Crystal & System & Theory & Remark & Initial-state O 1s binding-energy shift (relative to its element's mean in the defect-free film) [eV] & Initial-state O 1s binding-energy shift (relative to the same atom without the defect) [eV] \\
\hline
a-In-Zn-O (cation ratio In:Zn = 5:1) & O atom (of a hydroxyl; neighbours In at 2.14 Å (which has 5 O), In at 2.15 Å (6 O); H at 1.000 Å; 1.0 Å from the defect) at interstitial H (charge -1; as a hydroxyl; nearest metals In at 2.6 Å, In at 2.7 Å, In at 2.7 Å, In at 3.0 Å and In at 3.1 Å) & DFT-r2SCAN & not checked against measurements; a learned potential made the glass; it may ionize in a larger cell; metals trap two of the electrons, and in HSE06 such forms are almost never as stable as charge +1; includes a lasting rearrangement of the glass; without the cell's charged background, about 0.2 eV higher per unit of positive charge; with the core hole its sign may differ & -0.34 & -0.02 \\
a-In-Zn-O (cation ratio In:Zn = 2:1) & O atom (bonded to 3 In and 1 Zn; 3.42 Å from the defect) at interstitial H (charge -1; as a hydroxyl; nearest metals Zn at 2.2 Å, In at 2.3 Å, In at 2.4 Å, In at 2.6 Å and Zn at 2.7 Å) & DFT-r2SCAN & not checked against measurements; a learned potential made the glass; it may ionize in a larger cell; metals trap two of the electrons, and in HSE06 such forms are almost never as stable as charge +1; includes a lasting rearrangement of the glass; without the cell's charged background, about 0.2 eV higher per unit of positive charge; with the core hole its sign may differ & -0.30 & 0.07 \\
a-In-Ga-O (cation ratio In:Ga = 2:1) & O atom (bonded to 2 In and 1 Ga; 2.94 Å from the defect) at an O vacancy holding one H (charge +1; as H on metal; the missing O was bonded to 4 In; nearest metals In at 2.1 Å, In at 2.1 Å, In at 2.4 Å, In at 2.5 Å and Ga at 3.4 Å) & DFT-r2SCAN & not checked against measurements; a learned potential made the glass; without the cell's charged background, about 0.2 eV higher per unit of positive charge; with the core hole its sign may differ & -0.31 & 0.05 \\
a-Ga-Zn-O (cation ratio Ga:Zn = 1:2) & O atom (bonded to 2 Ga and 1 Zn; 2.82 Å from the defect) at an O vacancy holding one H (charge +1; as H on metal; the missing O was bonded to 3 Ga; nearest metals Ga at 1.8 Å, Ga at 1.9 Å, Ga at 2.5 Å, Zn at 3.4 Å and Zn at 3.6 Å) & DFT-r2SCAN & not checked against measurements; a learned potential made the glass; includes a lasting rearrangement of the glass; without the cell's charged background, about 0.2 eV higher per unit of positive charge; with the core hole its sign may differ & 0.53 & 0.00 \\
a-In-Ga-O (cation ratio In:Ga = 3:1) & O atom (bonded to 3 In; 3.89 Å from the defect) at an O vacancy (charge 0; the missing O was bonded to 3 In and 1 Ga; nearest metals In at 1.8 Å, In at 2.0 Å, Ga at 2.1 Å, In at 2.7 Å and Ga at 3.7 Å) & DFT-r2SCAN & not checked against measurements; a learned potential made the glass; it may ionize in a larger cell; with the core hole its sign may differ & -0.62 & -0.13 \\
amorphous multicomponent oxide with In, Ga and Zn cations in a mole ratio of 1:4:1 & O atom (bonded to 2 In and 2 Ga; 3.39 Å from the defect) at an O vacancy (charge 0; the missing O was bonded to 3 In and 1 Ga; nearest metals Ga at 1.6 Å, In at 1.8 Å, In at 2.6 Å, In at 2.7 Å and Ga at 3.2 Å) & DFT-r2SCAN & not checked against measurements; a learned potential made the glass; with the core hole its sign may differ & 0.77 & 0.09 \\
amorphous Ga2O3 & O atom (bonded to 3 Ga; 2.76 Å from the defect) at an O vacancy (charge +2; the missing O was bonded to 3 Ga; nearest metals Ga at 2.2 Å, Ga at 2.5 Å, Ga at 2.5 Å, Ga at 3.0 Å and Ga at 3.6 Å) & DFT-r2SCAN & not checked against measurements; a learned potential made the glass; without the cell's charged background, about 0.2 eV higher per unit of positive charge; with the core hole its sign may differ & -0.29 & -0.05 \\
amorphous In-Ga-Zn oxide (In:Ga:Zn = 1:2:1) & O atom (bonded to 2 In and 2 Ga; 3.50 Å from the defect) at an O vacancy holding two H (charge 0; as two H on metals; the missing O was bonded to 2 In, 1 Ga and 1 Zn; nearest metals Zn at 2.1 Å, In at 2.2 Å, Ga at 2.3 Å, In at 2.4 Å and In at 3.3 Å) & DFT-r2SCAN & not checked against measurements; a learned potential made the glass; with the core hole its sign may differ & 0.17 & 0.05 \\
amorphous multicomponent oxide with In, Ga and Zn cations in a mole ratio of 2:1:3 & O atom (bonded to 3 In and 1 Ga; 3.42 Å from the defect) at an O vacancy (charge +2; the missing O was bonded to 1 Ga and 3 Zn; nearest metals Zn at 2.3 Å, Zn at 2.4 Å, Zn at 2.6 Å, Ga at 3.0 Å and Zn at 3.4 Å) & DFT-r2SCAN & not checked against measurements; a learned potential made the glass; without the cell's charged background, about 0.2 eV higher per unit of positive charge; with the core hole its sign may differ & 0.00 & -0.15 \\
amorphous multicomponent oxide with In, Ga and Zn cations in a mole ratio of 3:2:1 & O atom (bonded to 2 In and 2 Ga; 3.52 Å from the defect) at interstitial H (charge -1; as a hydroxyl; nearest metals Ga at 2.6 Å, In at 2.7 Å, In at 2.8 Å, In at 3.0 Å and In at 3.4 Å) & DFT-r2SCAN & not checked against measurements; a learned potential made the glass; it may ionize in a larger cell; metals trap two of the electrons, and in HSE06 such forms are almost never as stable as charge +1; without the cell's charged background, about 0.2 eV higher per unit of positive charge; with the core hole its sign may differ & -0.13 & 0.02 \\
a-In-Ga-O (cation ratio In:Ga = 1:2) & O atom (bonded to 3 In and 1 Ga; 3.61 Å from the defect) at interstitial H (charge +1; as a hydroxyl; nearest metals Ga at 2.3 Å, Ga at 2.4 Å, In at 2.5 Å, Ga at 3.0 Å and In at 3.0 Å) & DFT-r2SCAN & not checked against measurements; a learned potential made the glass; without the cell's charged background, about 0.2 eV higher per unit of positive charge; with the core hole its sign may differ & -0.16 & 0.06 \\
amorphous multicomponent oxide with In, Ga and Zn cations in a mole ratio of 2:3:1 & O atom (bonded to 1 In and 3 Ga; 2.93 Å from the defect) at interstitial H (charge -1; as H on metal; nearest metals Ga at 1.7 Å, In at 2.2 Å, Ga at 2.8 Å, Zn at 2.9 Å and In at 3.0 Å) & DFT-r2SCAN & not checked against measurements; a learned potential made the glass; usually not the lowest form at this charge; includes a lasting rearrangement of the glass; without the cell's charged background, about 0.2 eV higher per unit of positive charge; with the core hole its sign may differ & 0.32 & 0.11 \\
a-Ga-Zn-O (cation ratio Ga:Zn = 2:1) & O atom (bonded to 2 Ga and 1 Zn; 2.95 Å from the defect) at an O vacancy holding one H (charge +1; as H on metal; the missing O was bonded to 2 Ga and 2 Zn; nearest metals Zn at 1.9 Å, Ga at 1.9 Å, Zn at 2.4 Å, Ga at 2.4 Å and Zn at 3.4 Å) & DFT-r2SCAN & not checked against measurements; a learned potential made the glass; without the cell's charged background, about 0.2 eV higher per unit of positive charge; with the core hole its sign may differ & 0.54 & 0.28 \\
a-In-Zn-O (cation ratio In:Zn = 1:1) & O atom (bonded to 1 In and 3 Zn; 3.10 Å from the defect) at interstitial H (charge +1; as a hydroxyl; nearest metals Zn at 2.5 Å, Zn at 2.5 Å, In at 2.6 Å, Zn at 2.9 Å and Zn at 2.9 Å) & DFT-r2SCAN & not checked against measurements; a learned potential made the glass; without the cell's charged background, about 0.2 eV higher per unit of positive charge; with the core hole its sign may differ & -0.01 & -0.02 \\
amorphous In-Zn oxide (In:Zn = 1:5) & O atom (bonded to 2 In and 1 Zn; 2.96 Å from the defect) at an O vacancy holding one H (charge -1; as H on metal; the missing O was bonded to 2 In and 2 Zn; nearest metals Zn at 1.8 Å, In at 2.3 Å, In at 2.4 Å, Zn at 2.7 Å and Zn at 3.6 Å) & DFT-r2SCAN & not checked against measurements; a learned potential made the glass; it may ionize in a larger cell; metals trap two of the electrons, and in HSE06 such forms are almost never as stable as charge +1; without the cell's charged background, about 0.2 eV higher per unit of positive charge; with the core hole its sign may differ & -0.41 & 0.05 \\
amorphous In-Ga-Zn oxide (In:Ga:Zn = 2:1:2) & O atom (bonded to 1 In, 1 Ga and 1 Zn; 3.07 Å from the defect) at interstitial H (charge -1; as a hydroxyl; nearest metals Zn at 2.4 Å, In at 2.5 Å, Zn at 2.6 Å, Zn at 3.0 Å and In at 3.0 Å) & DFT-r2SCAN & not checked against measurements; a learned potential made the glass; it may ionize in a larger cell; metals trap two of the electrons, and in HSE06 such forms are almost never as stable as charge +1; includes a lasting rearrangement of the glass; without the cell's charged background, about 0.2 eV higher per unit of positive charge; with the core hole its sign may differ & 0.22 & 0.02 \\